First-principles data

We ran DFT-r2SCAN on Rh$_{2}$As (Pnma, no. 62) and found that its Rh 4d partial density of states at the Fermi level per eV per Rh atom is 0.85, its As 4s partial density of states at the Fermi level per eV per As atom is 0.035 and its As 4p partial density of states at the Fermi level per eV per As atom is 0.20.
We ran DFT-r2SCAN on YMg3Pd2 (Immm) and found that its Y 4d partial density of states at the Fermi level per eV per Y atom is 0.92 and its Pd 4d partial density of states at the Fermi level per eV per Pd atom is 0.11.
We ran DFT-r2SCAN on Pd$_{2}$CuGa$_{6}$ (P$\bar{3}$m1, no. 164) and found that its Pd 4d partial density of states at the Fermi level per eV per Pd atom is 0.16, its Cu 3d partial density of states at the Fermi level per eV per Cu atom is 0.073, its Ga 4s partial density of states at the Fermi level per eV per Ga atom is 0.065 and its Ga 4p partial density of states at the Fermi level per eV per Ga atom is 0.30.
We ran DFT-r2SCAN on MnNiIrGa (I-4m2) and found that its Mn 3d partial density of states at the Fermi level per eV per Mn atom is 0.10, its Ni 3d partial density of states at the Fermi level per eV per Ni atom is 0.28, its Ir 5d partial density of states at the Fermi level per eV per Ir atom is 0.22, its Ga 4s partial density of states at the Fermi level per eV per Ga atom is 0.005 and its Ga 4p partial density of states at the Fermi level per eV per Ga atom is 0.11.
We ran DFT-r2SCAN on Mg$_{3}$AuAl$_{3}$Ge$_{2}$ (P$\bar{6}$2m, no. 189) and found that its Au 5d partial density of states at the Fermi level per eV per Au atom is 0.079, its Al 3p partial density of states at the Fermi level per eV per Al atom is 0.17, its Ge 4s partial density of states at the Fermi level per eV per Ge atom is 0.033 and its Ge 4p partial density of states at the Fermi level per eV per Ge atom is 0.15.
We ran DFT-r2SCAN on AgV$_{4}$S$_{8}$ (F$\bar{4}$3m, no. 216) and found that its Ag 4d partial density of states at the Fermi level per eV per Ag atom is 0.68, its V 3d partial density of states at the Fermi level per eV per V atom is 1.20 and its S 3p partial density of states at the Fermi level per eV per S atom is 0.48.
We ran DFT-r2SCAN on Y$_{5}$P$_{4}$S (I4/m, no. 87) and found that its Y 4d partial density of states at the Fermi level per eV per Y atom is 0.28, its P 3p partial density of states at the Fermi level per eV per P atom is 0.062 and its S 3p partial density of states at the Fermi level per eV per S atom is 0.037.
When ErCd (Pm$\bar{3}$m, no. 221) is calculated with DFT-r2SCAN, the Er 5d partial density of states at the Fermi level per eV per Er atom is 1.16 and the Cd 4d partial density of states at the Fermi level per eV per Cd atom is 0.022.
When TlHfH2Cl8 (C2/m) is calculated with r2SCAN+rVV10, the Tl 6s partial density of states at the Fermi level per eV per Tl atom is 0.69, the Tl 6p partial density of states at the Fermi level per eV per Tl atom is 0.009, the Hf 5d partial density of states at the Fermi level per eV per Hf atom is 0.10, the H 1s partial density of states at the Fermi level per eV per H atom is 0.00 and the Cl 3p partial density of states at the Fermi level per eV per Cl atom is 0.096.
When VMn$_{2}$Pd$_{6}$ (Fmmm, no. 69) is calculated with DFT-r2SCAN, the V 3d partial density of states at the Fermi level per eV per V atom is 0.63, the Mn 3d partial density of states at the Fermi level per eV per Mn atom is 0.17 and the Pd 4d partial density of states at the Fermi level per eV per Pd atom is 0.22.
We ran DFT-r2SCAN on Ta2W (I4/mmm) and found that its Ta 5d partial density of states at the Fermi level per eV per Ta atom is 0.71 and its W 5d partial density of states at the Fermi level per eV per W atom is 0.85.
We ran DFT-r2SCAN on Ca2Pd6As (R-3m) and found that its Ca 3d partial density of states at the Fermi level per eV per Ca atom is 0.094, its Pd 4d partial density of states at the Fermi level per eV per Pd atom is 0.20, its As 4s partial density of states at the Fermi level per eV per As atom is 0.032 and its As 4p partial density of states at the Fermi level per eV per As atom is 0.41.